First-principles data

LAK on r2SCAN geometries predicts that an O atom (bonded to 3 Ga; 3.56 Å from the defect) at interstitial H (charge +1; as a hydroxyl; nearest metals Ga at 2.3 Å, Ga at 2.5 Å, Ga at 2.6 Å, Ga at 3.0 Å and Ga at 3.2 Å) in indium gallium oxide (amorphous, 1 In per 5 Ga) (remark: such values missed their lab check; a learned potential made the glass) has a C_Q (e²qQ/h) of ¹⁷O of 5.26 MHz.
transition-state theory with Eckart tunneling on PBE0-D3(BJ)//ωB97X-D3(BJ) gives the gas-phase protolysis Ti(CH3)2Cp2 + HI → Ti(CH3)2CpI + CpH (remark: the same calculation in ωB97M-V missed its lab check on rates) a log₁₀[k_∞(100 °C)/(cm³ molec⁻¹ s⁻¹)] of -28.5, a log₁₀[k_∞(200 °C)/(cm³ molec⁻¹ s⁻¹)] of -25.3, a log₁₀[k_∞(300 °C)/(cm³ molec⁻¹ s⁻¹)] of -23.1 and a log₁₀[k_∞(400 °C)/(cm³ molec⁻¹ s⁻¹)] of -21.7.
LDA predicts that Ca/Ta co-substituted Pca2₁ Hf0.5Zr0.5O2 (Ca on 3.12% of cation sites, Ta on 6.25% of cation sites) (zero stress, single Zr15Hf14Ta2CaO64 SQS, homogeneous polarization switching via Pbcm, O ions crossing the cation planes) (remark: the same calculation in r2SCAN+rVV10 missed its lab check; real films switch at far lower fields) has an E_c,int from the path's maximum slope, forward direction of 17.2 MV/cm and an intrinsic switching field from the maximum slope of the energy path, backward of 17.4 MV/cm.
HSE06 ΔSCF on r2SCAN+rVV10 geometries predicts that a Cl atom (in ClH2Si; bonded to Si) of reacted SiH2Cl2 (split into ClFH2Si (with F from the slab, with no bond to the surface) and Cl (on Al)) on AlN(10-10), with one F on each top Al and one H on each top N (surface coverage 1.08 nm⁻²) (remark: not checked against measurements; other products may be lower) has a Cl 2p3/2 core-level shift (CLS) from the line of Cl bound to Si in gas-phase SiH2Cl2 of -0.15 eV.
BEEF-vdW on rescaled rev-vdW-DF2 geometries predicts that substitutional S at the Mo site 1.7 Å below the Si-terminated (10-11) surface of hexagonal MoSi2 (S does not stay on-site when relaxed) (remark: the same calculation in rev-vdW-DF2 missed its lab check on pure metals; metastable, as the impurity lies lower away from the site) has a S-for-Mo substitutional energy with μ(S) = E(H2S, gas) − E(H2, gas) and μ(Mo) = E(solid Mo) per atom of 1.51 eV and a segregation energy E_seg with respect to the same type of site at a depth of 4.6 Å (negative if this site is favoured) of -2.71 eV.
RPBE on r2SCAN geometries predicts that substitutional Cr on the Rh site in cubic RhAl (space group Pm-3m, No. 221) (chemical potentials bounded by the elemental phases or spontaneous vacancy formation, competing compounds not considered) (remark: not checked against measurements) has a Cr impurity formation energy in the Rh-rich limit, referenced to bulk Cr of 1.92 eV and a Cr impurity formation energy in the Al-rich limit, referenced to bulk Cr of 0.33 eV.
harmonic transition-state theory on RPBE//rev-vdW-DF2 gives the elementary step Ta(CH3)(NH3)Cl2(ad) → Ta(NH3)Cl2(ad) + CH3(ad) on ε-TaN(10-11) terminated by N atoms a lg(k_fwd/s⁻¹) at 200 °C of 7.3, a lg(k_fwd/s⁻¹) at 300 °C of 8.4 and a lg(k_fwd/s⁻¹) at 400 °C of 9.2.
r2SCAN+rVV10 predicts that GaN(10-10) with F singly capping each top Ga and H singly capping each top N, after replacing 4.1 N per nm² with 3 F each (surface area of 0.99 nm² per cell) (remark: from a provisional projection) has a mean ICOHP of the intact Ga–N back bonds before modification, for surface Ga bonded to 2 F of the added atoms of -5.61 eV and a post-modification mean ICOHP of surviving back bonds to N at surface Ga bonded to 2 added F of -5.80 eV.
rev-vdW-DF2 predicts that the reaction HCOOH* → HCOO* + H* on Ru(0001) precovered with 2.0 CH2CHCHCH2 per nm² (1.02 nm² cell) (remark: this method missed its lab check on clean surfaces' barriers; any barrier to entering the layer is left out) has a transition-state level on the energy profile, with the gas-phase reactant as zero of -0.73 eV.
r2SCAN on HSE06 geometries predicts that Ni on La's site in hexagonal La2O3 (space group P-3m1) (charge -1, spin 1, about C3v symmetry, nucleus: O with 5 La at 2.41 to 2.81 Å, 3.56 Å from the atom with the most spin, mean of 3 alike) (remark: in a test radical the isotropic part was over 25% off the all-electron value) has a ¹⁷O A_iso of -0.63 MHz and a ¹⁷O dipolar hyperfine coupling T (A∥ = a_iso + 2T) of -0.55 MHz.
PW6B95-D3(BJ)//ωB97X-D3(BJ) gives the gas-phase formation of SiCl3N(CH3)2 and H2 from SiHCl2N(CH3)2 and HCl by protonolysis (remark: the same calculation in ωB97M-V missed its lab check on activation energies) an enthalpy of activation at 298 K (singlet pathway, from separated reactants) of 141.2 kJ mol⁻¹.
DD-r2SCAN predicts that a Cr–Zn defect pair (Cr_i–Zn_Si) in Si-I (net magnetization 4 μB (q = 0), 5 μB (q = -1)) (remark: such values missed their lab check) has a structural relaxation energy of the q = 0 state from the atomic positions of the q = -1 state of 0.08 eV, an electron–phonon coupling strength (Huang–Rhys factor) in charge state 0, from the geometry of charge state -1 of 4.0, an effective mode energy in charge state 0, one-dimensional 0/-1 configuration coordinate of 20 meV, a structural relaxation energy of the q = -1 state from the atomic positions of the q = 0 state of 0.08 eV, an electron–phonon coupling strength (Huang–Rhys factor) in charge state -1, from the geometry of charge state 0 of 3.9 and an effective mode energy in charge state -1, one-dimensional 0/-1 configuration coordinate of 21 meV.